Q: What does DFT-HSE06 give for cubic SrMgGa2 [Fm-3m, cubic]?
A: The mean atomic volume is 23.8 Å³/atom.

Task: estimate the DFT-r2SCAN result for TiNbGaAl [Pmmm] (+2% biaxial strain in the (100) plane, other dimensions held).
Answer: calculated band gap 0.00 eV

Q: What does DFT (LDA) give for trigonal CsTiO6Cl [P312, trigonal]?
A: The C33 is 85.45 GPa, the C44 is 17.76 GPa, the Poisson's ratio from the Hill-averaged bulk and shear moduli is 0.333, the aggregate compressional wave velocity VP is 5.291 km/s, the vt (polycrystal) is 2.649 km/s and the Debye temperature (elastic) is 361.0 K.

Task: estimate the HISS result for monoclinic indium niobate (InNbO4) [C2/m, monoclinic].
Answer: calculated band gap 5.82 eV